1. a-HfO$_{2}$/a-InGaZnO$_{4}$ stack, O vacancy with added 2 H (charge +4; 5.5 Å into the amorphous InGaZnO4 from the interface; nearest its centre are H at 1.5 Å, O at 1.9 Å and Ga at 1.9 Å) in a stack: PBEsol on HSE06 geometries (remark: atoms' shifts narrowly missed their lab check; one small model of the interface; includes a wider rearrangement of the stack; atoms move off their sites; the passivant doesn't stay bonded at the defect) initial-state Zn 2p XPS shift produced by the defect at a single atomic site 3.7 Å from its center 1.24 eV, initial-state Ga 2p XPS shift produced by the defect at a single atomic site 3.9 Å from its center 0.19 eV, initial-state Zn 2p XPS shift produced by the defect at a single atomic site 4.2 Å from its center 0.43 eV, initial-state O 1s XPS shift produced by the defect at a single atomic site 4.4 Å from its center 0.11 eV, initial-state O 1s XPS shift produced by the defect at a single atomic site 4.6 Å from its center -0.08 eV, initial-state In 3d XPS shift produced by the defect at a single atomic site 4.8 Å from its center 0.89 eV